| Formula | Space group | System | Theory | Remark | Typical distance from Co to the nearest Co [Å] | Typical distance from Co to the nearest Si [Å] | Typical distance from Si to the nearest Si [Å] |
|---|---|---|---|---|---|---|---|
| CoSi | P213, No. 198 | anti-site disordering, long-range order parameter 0.50, where 1 is ordered and 0 random, begun with parallel moments | PBEsol | the lattice partly rebuilt itself on relaxing; a cell changed shape, which a film might not allow; not fully relaxed | 2.51 | 2.23 | 2.49 |